compound	symmetry	case	functional	remark	result
Cd₄Te₃Se	P-43m	constrained to the Hg₄Te₃Se lattice	r²SCAN	-	electron effective mass m* 0.09 m₀
CdMgSiGeO₆	R3	-	GGA-PBEsol	-	calculated min. direct gap 2.677 eV
cobalt nickel germanide Co₄NiGe	P-6m2	under 5 GPa	GGA-PBEsol	-	net spin moment 0.8 μ_B/atom
GeBi₂Se₂Te₂	Pmm2	-	HSE	doubtful: the step to a band edge, which was taken from another method's bands, may not hold here	calculated min. direct gap 0.566 eV